Simulation summary

amorphous oxide of In and Ga in the atomic ratio 3:1, O atom (bonded to 4 In; 3.70 Å from the defect) at an O vacancy holding two H (charge +2; as one H on metal and a hydroxyl; the missing O was bonded to 4 In; nearest metals In at 2.2 Å, In at 2.2 Å, In at 2.2 Å, In at 2.7 Å and In at 3.8 Å); DFT-r2SCAN (remark: such values missed their lab check; a learned potential made the glass); quadrupole coupling C_Q of ¹⁷O 1.88 MHz; field-gradient asymmetry η 0.83
amorphous oxide of In and Zn in the atomic ratio 1:3, O atom (bonded to 2 In and 1 Zn; 3.20 Å from the defect) at an O vacancy (charge +2; the missing O was bonded to 4 Zn; nearest metals Zn at 1.8 Å, Zn at 1.9 Å, Zn at 2.0 Å, Zn at 2.1 Å and Zn at 3.0 Å); LAK on r2SCAN geometries (remark: such values missed their lab check; a learned potential made the glass); quadrupole coupling C_Q of ¹⁷O 4.80 MHz
amorphous oxide of Ga and Zn in the atomic ratio 1:1, O atom (bonded to 3 Ga; 3.59 Å from the defect) at interstitial H (charge -1; as H on metal; nearest metals Zn at 1.6 Å, Zn at 1.8 Å, Ga at 3.1 Å, Ga at 3.1 Å and Zn at 3.3 Å); LAK on r2SCAN geometries (remark: such values missed their lab check; a learned potential made the glass; usually not the lowest form at this charge); quadrupole coupling C_Q of ¹⁷O 4.85 MHz
amorphous oxide of In and Ga in the atomic ratio 2:1, O atom (bonded to 2 In and 1 Ga; 2.84 Å from the defect) at an O vacancy holding one H (charge +1; as H on metal; the missing O was bonded to 2 In and 2 Ga; nearest metals Ga at 1.8 Å, Ga at 2.6 Å, In at 2.7 Å, Ga at 3.5 Å and Ga at 3.5 Å); LAK on r2SCAN geometries (remark: such values missed their lab check; a learned potential made the glass; includes a lasting rearrangement of the glass); quadrupole coupling C_Q of ¹⁷O 5.44 MHz
amorphous oxide of In and Zn in the atomic ratio 5:1, O atom (bonded to 4 In; 3.45 Å from the defect) at an O vacancy (charge +2; the missing O was bonded to 4 In; nearest metals In at 2.1 Å, In at 2.4 Å, In at 2.6 Å, In at 3.1 Å and In at 3.1 Å); LAK on r2SCAN geometries (remark: such values missed their lab check; a learned potential made the glass); quadrupole coupling C_Q of ¹⁷O -2.82 MHz
amorphous In-Ga-Zn oxide (In:Ga:Zn = 2:3:1), O atom (bonded to 1 In and 2 Ga; to 1 In and 3 Ga without the defect; 2.94 Å from the defect) at an O vacancy holding one H (charge +1; as H on metal; the missing O was bonded to 1 In, 1 Ga and 1 Zn; nearest metals In at 1.7 Å, Zn at 2.1 Å, Ga at 2.4 Å, In at 3.2 Å and In at 3.4 Å); HSE06 on r2SCAN geometries (remark: such values missed their lab check; a learned potential made the glass; includes a lasting rearrangement of the glass); quadrupole coupling C_Q of ¹⁷O 5.68 MHz
amorphous In-Ga-Zn-O (In:Ga:Zn = 10:1:1), O atom (bonded to 3 In and 1 Zn at 2.01 to 2.20 Å), defect-free, quenched sample 6; LAK on r2SCAN geometries (remark: such values missed their lab check; a learned potential made the glass); quadrupole coupling C_Q of ¹⁷O 4.63 MHz
amorphous In-Ga-Zn oxide (In:Ga:Zn = 1:3:2), O atom (of a hydroxyl; neighbours Zn at 2.06 Å (which has 4 O), Ga at 2.07 Å (6 O), In at 2.50 Å (4 O); H at 0.971 Å; 0.97 Å from the defect) at interstitial H (charge -1; as a hydroxyl; nearest metals Ga at 2.4 Å, Zn at 2.5 Å, In at 2.6 Å, Zn at 2.8 Å and Zn at 2.8 Å); DFT-r2SCAN (remark: such values missed their lab check; a learned potential made the glass; metals trap two of the electrons, and in HSE06 such forms are almost never as stable as charge +1); quadrupole coupling C_Q of ¹⁷O -6.16 MHz; field-gradient asymmetry η 0.58
amorphous oxide of In and Zn in the atomic ratio 1:5, O atom (bonded to 1 In and 3 Zn; to 1 In and 2 Zn without the defect; 2.71 Å from the defect) at interstitial H (charge +1; as a hydroxyl; nearest metals Zn at 2.2 Å, Zn at 2.4 Å, Zn at 2.6 Å, Zn at 2.7 Å and In at 2.8 Å); DFT-r2SCAN (remark: such values missed their lab check; a learned potential made the glass); quadrupole coupling C_Q of ¹⁷O 2.44 MHz; field-gradient asymmetry η 0.56
amorphous In-Ga-Zn-O (In:Ga:Zn = 2:1:3), O atom (bonded to 1 In and 3 Zn; 2.91 Å from the defect) at an O vacancy holding one H (charge +1; as H on metal; the missing O was bonded to 1 In, 1 Ga and 2 Zn; nearest metals Zn at 1.8 Å, Zn at 1.9 Å, In at 2.2 Å, Ga at 2.3 Å and Zn at 3.4 Å); DFT-r2SCAN (remark: such values missed their lab check; a learned potential made the glass); quadrupole coupling C_Q of ¹⁷O 3.12 MHz; field-gradient asymmetry η 0.04
amorphous In-Ga-Zn-O (In:Ga:Zn = 2:1:1), O atom (bonded to 2 In and 1 Ga at 1.83 to 2.11 Å), defect-free, quenched sample 8; LAK on r2SCAN geometries (remark: such values missed their lab check; a learned potential made the glass); quadrupole coupling C_Q of ¹⁷O 4.52 MHz
amorphous oxide of In and Ga in the atomic ratio 1:1, O atom (bonded to 3 Ga at 1.84 to 1.98 Å), defect-free, quenched sample 7; r2SCAN with semicore states (remark: such values missed their lab check; a learned potential made the glass); quadrupole coupling C_Q of ¹⁷O 4.49 MHz